[r2SCAN+D3(BJ)-ATM] Nb₁₁Mo(010) slab (space group #65), 20.8 Å thick layer: specific surface energy = 2.52 J/m²
[MACE-MPA-0 (machine-learned potential)] MgHgO2 (space group C2/c), (001) surface, 8.0 Å film: specific surface energy = 0.28 J/m²
[r2SCAN+rVV10] Fe2Al (space group I41/amd), (110) surface, 5.0 Å film (remark: doubtful: it includes the strain energy of another functional's geometry): specific surface energy = 2.46 J/m²
[PET-OMat-S (machine-learned potential)] CrB-type NbB (space group Cmcm), (100) surface, 9.8 Å film: specific surface energy = 3.45 J/m²
[DFT (r2SCAN)] Ti4MoNi (space group P4/mmm), (110) surface, 6.6 Å film: specific surface energy = 1.96 J/m²
[DFT (r2SCAN)] SrCaPtAu(110) slab (space group #216), 7.6 Å thick layer: specific surface energy = 0.67 J/m²
[DFT (r2SCAN)] ZrPbO₄(110) slab (space group #88), 7.4 Å thick layer: specific surface energy = 1.13 J/m²
[MACE-MPA-0 (machine-learned potential)] Ti₂Pd₂Ag(100) slab (space group #127), 3.7 Å thick layer (remark: doubtful): specific surface energy = 1.30 J/m²
[r2SCAN+D3(BJ)-ATM] AgBSe₂(110) slab (space group #122), 4.0 Å thick layer: specific surface energy = 0.27 J/m²
[SevenNet-0 (machine-learned potential)] SrNiCuSi(112̄0) slab (space group #160), 6.1 Å thick layer: specific surface energy = 0.92 J/m²
[DFT (r2SCAN)] Na₃Ba₃As₂Bi(101̄0) slab (space group #189), 21.2 Å thick layer: specific surface energy = 0.55 J/m²
[MACE-MPA-0 (machine-learned potential)] ScCo₂ZnGe₂(112̄0) slab (space group #164), 7.9 Å thick layer: specific surface energy = 1.46 J/m²